First-principles data

Crystal, Case, Functional, Remark, Quadrupole coupling C_Q of ¹⁷O [MHz], Field-gradient asymmetry η
amorphous InGaZnO4, "O atom (bonded to 2 In and 1 Ga; 3.97 Å from the defect) at interstitial H (charge +1; as a hydroxyl; nearest metals In at 2.5 Å, In at 2.7 Å, Ga at 2.7 Å, Ga at 2.9 Å and In at 3.1 Å)", DFT-r2SCAN, such values missed their lab check; a learned potential made the glass, 5.32, 0.20